The reaction acetone → C3H6O(CH3)* (in which the surface's Si-C bond parts, with what it took from the surface in brackets) on methylated amorphous SiO2 as a model for SiOCH, with 2.8 Si–CH3 nm⁻² and 1.4 OH nm⁻² (cell footprint 1.45 nm²) was studied in r2SCAN+rVV10 (remark: one patch of a glass that a learned potential made; the slab may have a lower form), where its Bader charge of the reacting Si atom at the transition state equals 3.22 e and its Bader charge of the reacting O atom at the transition state equals -1.37 e.
monoclinic (P21/c) ZrO2 with Ge on 12.5% of the cation sites, with the dopants clustered on neighbouring sites (stress-free, Zr28Ge4O64 cell) was studied in r2SCAN+rVV10 (remark: the monoclinic phase is strongly distorted), where its mean static dielectric constant at fixed strain equals 20.4, its ε_min^S (static, smallest principal value) equals 17.0, its middle principal static relative permittivity at fixed strain equals 20.9 and its largest principal low-frequency dielectric constant, clamped (fixed strain) equals 23.2.
Within r2SCAN+rVV10, the reaction CH3* + H* → CH4(g) (recombinative desorption) at two neighbouring rebonded atoms at a step's foot (Si-CH3 and Si-H) on H-covered Si(001)-(2×1) with rebonded SB step edges, apart from the reacting sites (cell cross-section 4.73 nm² parallel to the surface) (remark: a state with two lone dangling bonds may have a lower, spin-polarized form) is found to have a ΔZPE of reaction (to separated products) of 0.00 eV.
Within harmonic transition-state theory on r2SCAN+rVV10//rev-vdW-DF2, the surface reaction BHOC(CH3)(CHC(CH3)(O))_ads → acac_ads + BH_ads on Mo(111) (acac: acetylacetonate) (remark: the same calculation in rev-vdW-DF2 missed its lab check on barriers; the barrier may be too low, as DFT didn't follow the whole path) is found to have a log10 of the forward rate constant in s⁻¹ at 200 °C of 4.9, a log10 of the forward rate constant in s⁻¹ at 300 °C of 6.3, a log10 of the forward rate constant in s⁻¹ at 400 °C of 7.3 and a log10 of the site-normalized backward rate constant in s⁻¹ at unit coverages, 300 °C of 2.8.
Within LDA on PBEsol geometries, molybdenum atoms randomly occupying aluminum lattice sites in MoAl5 [R-3c, #167] (defect-to-lattice-site ratio 6.2:100, corresponding to 8% of the aluminum positions) is found to have a g(E_F), electronic density of states per atom at the Fermi level of 0.32 states/(eV atom).
a single gas-phase pair of neutral Ar and Rb atoms (lowest-energy electronic solution found, head-on encounter, energy as E_CM) was studied in scalar-relativistic Hartree-Fock (remark: not checked against measurements), where its closest-approach distance at 1000 eV equals 0.542 Å and its closest-approach distance at 3000 eV equals 0.3667 Å.
the gas-phase silylation GaF3 + SiH4 → Ga(SiH3)F2 + HF was studied in PBE0-D3(BJ)//ωB97X-D3(BJ) (remark: not checked against measurements), where its H(TS) − H(separated reactants) at 298 K on the singlet (S = 0) surface equals 92.2 kJ mol⁻¹.
Within r2SCAN+rVV10, ZrO2:Gd (Pca2₁, 6.25% cation-site substitution, 1.56% of O sites vacant for charge balance) (0% biaxially strained (111) film, disorder represented by a single Zr30Gd2O63 SQS, concerted polarization flip along the tetragonal pathway) is found to have an average displacement of the anions with respect to the cations of 0.522 Å and an anion effective charge Z_eff averaged over its displacement of -1.99 e.
The reaction Si-N + H2 → Si-H + H-N of one molecule with one Si-N bond in amorphous SiBCN with 8% H (modelled as Si28B24N54C8H10) (at one 1.97 Å bond picked for a low transition state, with the attacked Si bonded to 4 N, and the leaving N to 1 B and 3 Si at angles of 82°, 106° and 126° to the bond, with the molecule beside it, before it reacts) was studied in r2SCAN+rVV10 (remark: the glass is a bond-switching model), where its Bader charge on Si at the site of attack equals 3.05 e, its atoms-in-molecules (AIM) net charge of the leaving nitrogen equals -2.27 e, its net Bader charge on the reacting molecule's attacking H equals 0.04 e and its partial charge (Bader) on the transferred H equals -0.05 e.
the reaction WH5(g) → WH4(g) + H(g) was studied in PBE0-D3(BJ)//ωB97X-D3(BJ) (remark: not checked against measurements), where its D_0 equals 2.28 eV.
Within r2SCAN, an O atom (bonded to 2 In and 1 Zn; to 3 In and 1 Zn without the defect; 2.64 Å from the defect) at interstitial H (charge -1; as H on metal; nearest metals In at 1.8 Å, In at 1.9 Å, Zn at 2.9 Å, In at 3.0 Å and Zn at 3.4 Å) in a-In-Zn-O (cation ratio In:Zn = 2:1) (remark: not checked against measurements; a learned potential made the glass; usually not the lowest form at this charge; without the cell's charged background, about 0.2 eV higher per unit of positive charge; with the core hole its sign may differ) is found to have an initial-state O 1s core-level shift (CLS) from the mean O binding energy in the defect-free film of -0.43 eV and an O 1s binding energy shift without final-state effects, relative to the same atom in the absence of the defect of -0.19 eV.
Within r2SCAN+rVV10, a free-standing (111) film of 8 cation layers cut from monoclinic (P21/c) HfO2 (with 4 H2O taken up on each face per 49 Å² cell) (remark: not checked against measurements; sensitive to the arrangement of H; the k-mesh can miss a band edge) is found to have an electron affinity from the bulk CBM, averaged over both surfaces of 1.76 eV.
Within PBEsol, silicon atoms randomly occupying ruthenium lattice sites in ruthenium monosilicide [Pm-3m, #221] (defect-to-lattice-site ratio 11.8:100, corresponding to 24% of the ruthenium positions) (remark: the lattice partly rebuilt itself on relaxing; a cell changed shape, which a film might not allow; not fully relaxed) is found to have a root-mean-square displacement of atoms from their ideal lattice positions of 0.70 Å and a largest principal strain against the perfect crystal at equal volume (in any cell, uncertain by up to 2 points) of 4.6 %.
interstitial H in amorphous In-Zn oxide (In:Zn = 1:3) (153-atom sample no. 2, Fermi level at the conduction band minimum, against ½H2) was studied in HISS (remark: a learned potential made the glass; not checked against measurements; includes a lasting rearrangement of the glass), where its formation energy of a hydroxyl with two nearby trapped electrons at the most stable site in charge state -1 equals 0.08 eV.
Within ωB97M-V//r2SCAN+rVV10, H2 adsorbed on amorphous InGaZnO4 with 6.9 OH per nm² (coverage 0.86 per nm², intact) (remark: not checked against measurements; one small patch, and a learned potential made the glass; the surface is metastable, as it has a lower form) is found to have an adsorption energy, defined as E(adsorbate/surface) − E(surface) − E(free adsorbate) of -0.15 eV.
Within r2SCAN, the vacancy–hydrogen complex (V_Al–H_i) in α-alumina (charge -2, C1 symmetry, atom: the defect's H, with 1 O as neighbours) is found to have an Einstein wavenumber ν̃_E in the stiffest direction with the remaining atoms held fixed of 3281 cm⁻¹, a single-atom vibrational frequency along the axis of intermediate stiffness with all other atoms frozen of 1020 cm⁻¹ and a single-atom vibrational frequency in the softest direction with all other atoms frozen of 849 cm⁻¹.